Calculations on NH<sub>3</sub> on AlN(10-10) with full OH coverage of the top Al atoms and full H coverage of the top N atoms (one per atom) (adsorbed without dissociation, 1.08/nm²) with RPBE-D3//r²SCAN+rVV10 (remark: not checked against measurements; the surface is metastable, as it has a lower form) yield an adsorption energy (negative if bound) of -0.44 eV.
Calculations on clean RuAl(110) with adsorbed AsH<sub>3</sub> (adsorbed without dissociation, 1.00/nm²) with RPBE (remark: the same calculation in r2SCAN+rVV10 missed its lab check; at best metastable, as a reacted form is lower in r2SCAN+rVV10) yield an adsorption energy (negative if bound) of -0.87 eV.
Calculations on the Zn(C<sub>2</sub>H<sub>5</sub>)(CF3COCHCOCF3) adsorbate on the (111) facet of Ir (hfac: hexafluoroacetylacetonate) with rev-vdW-DF2 (remark: this method missed its lab check; some starts fell apart, so it may be short-lived) yield an adsorption energy E<sub>ads</sub> (negative = bound) of -2.58 eV and a formation energy referenced to solid Zn and gas-phase CH<sub>4</sub>, H<sub>2</sub>O, HF and H<sub>2</sub> of 8.69 eV.
With r²SCAN+rVV10, we obtain for clean GaAs(110) with adsorbed H<sub>2</sub>O (adsorbed without dissociation, 0.74/nm²) (remark: this method missed its lab check) an adsorption energy (negative if bound) of -0.97 eV.
Calculations on atomic Br adsorbed on Mo(110) precovered with 5.3 I per nm² (1.12 nm² cell) with r²SCAN+rVV10//rev-vdW-DF2 (remark: the same calculation in rev-vdW-DF2 missed its lab check on clean surfaces; the layer rearranges into a higher form than its reference, and a lower one may exist) yield an adsorption energy E<sub>ads</sub> (negative = bound) of -3.49 eV and a change in E<sub>ads</sub> with respect to the pristine surface (positive = less strongly bound) of 0.75 eV.
With rev-vdW-DF2, we obtain for SiH3(NMe2) adsorbed on bare TiN(100) (coverage 0.86 per nm², intact) (remark: the same calculation in r2SCAN+rVV10 missed its lab check) an adsorption energy (negative if bound) of -1.51 eV.
With rev-vdW-DF2, we obtain for Ta((CH3)3CN)(N(CH3)2)3 adsorbed on Si-terminated TaSi2(10-12) (remark: this method missed its lab check) an adsorption energy E<sub>ads</sub> (negative = bound) of -2.30 eV and a formation energy referenced to solid Ta and gas-phase CH<sub>4</sub>, NH<sub>3</sub> and H<sub>2</sub> of 5.46 eV.
Calculations on hexafluorobutadiene adsorbed on bare Si0.5Ge0.5(100), with buckled dimers (p(2×2)) (adsorbed without dissociation, 0.82/nm²) with RPBE-D3//r²SCAN+rVV10 (remark: the same calculation in r2SCAN+rVV10 missed its lab check; one random arrangement of the alloy) yield an adsorption energy (negative if bound) of -1.86 eV.